Calculated properties

1. kesterite-type Cu2GeS4Zn, Ge-site P, 1 in 5: r2SCAN cell length a 5.309 Å, lattice parameter c 10.52 Å, doped-site bond distance d_avg, averaged over the 4 nearest neighbours 2.256 Å, change in average atomic volume 0.021 %
2. orthorhombic La2Mg (space group Cmcm, orthorhombic): vdW-DF density of states within about 0.2 eV of the Fermi energy 1.234 states/eV per atom
3. Rb2PdH2 (space group I4/mmm): HSE06 average volume per atom 24 Å³/atom
4. monoclinic Hf2Se4Te2Zr (space group Cm, monoclinic), free-standing 2D crystal, 1 layer: TASK valence band maximum below the vacuum level 5.2 eV
5. cubic F6Fr2Ni (space group Fm-3m, cubic), neutral F self-interstitial, 36-atom cell: HSE06 (remark: doubtful) calculated maximum bandgap in the neighbourhood of the Fermi energy 2.220 eV
6. monoclinic ordered In0.4Al0.6P0.8Sb0.2 (space group Cm, monoclinic): PET-OMat-S (machine-learned potential) average volume per atom 24 Å³/atom
7. tetragonal Mg4NbRh5 (space group P4/mmm, tetragonal): PET-OMAD-S (machine-learned potential) single-crystal elastic constant C44 74.95 GPa, VRH Poisson's ratio 0.334, longitudinal sound speed in the polycrystalline material 4.910 km s⁻¹, isotropic aggregate VS 2.454 km s⁻¹, θD from elastic constants 332.8 K
8. orthorhombic PtSeSn(100) surface (space group Pca2_1, orthorhombic), 12.5 Å film: optB88-vdW calculated band gap Eg 0.0 eV
9. rhombohedral ordered Hg0.5Zn0.5S(11-20) surface (space group R3m, rhombohedral), 5.9 Å film: mBEEF (remark: doubtful: it includes the strain energy of another functional's geometry) γ_surf 0.3 J m⁻²
10. orthorhombic La2Ni9Si (space group Cmmm, orthorhombic), neutral missing Ni atom (site 2 of 4), 36-atom cell, from the pure elements: r2SCAN formation energy E_f 1.6 eV
11. ullmannite-type BiIrTe(001) surface, 6.5 Å film: r2SCAN+SOC valence band maximum below the vacuum level 4.6 eV
12. Cu6ZnO8 (space group Fm-3m), Mg substituting for Zn, 1 in 4: N12 (remark: doubtful: it includes the strain energy of another functional's geometry) substitution energy E_sub -2.7 eV